Simulation summary

DFT-HSE06 run on monoclinic HfO2(001) on amorphous SiO2, Si atom (bonded to 4 O at 1.59 to 1.67 Å; 3.2 Å from the defect's centre; 1.2 Å into the amorphous SiO2 from the interface) at interstitial Hf (charge +4; 1.4 Å into the amorphous SiO2 from the interface) in a stack (remark: one small model of the interface; includes a wider rearrangement of the stack; atoms move off their sites) finished: intrinsic-atomic-orbital (IAO) charge of Si (ground state) = 1.78 e